DFT results

Task: estimate the DFT (r2SCAN) result for an O atom (bonded to 2 Ga and 1 Zn; 2.97 Å from the defect) at an O vacancy holding two H (charge +2; as one H on metal and a hydroxyl; the missing O was bonded to 2 In, 1 Ga and 1 Zn; nearest metals In at 2.0 Å, Zn at 2.1 Å, Ga at 2.3 Å, In at 2.8 Å and Zn at 3.2 Å) in a-InGaZnO4 (remark: such values missed their lab check; a learned potential made the glass).
Answer: quadrupole coupling C_Q of ¹⁷O 4.04 MHz and field-gradient asymmetry η 0.43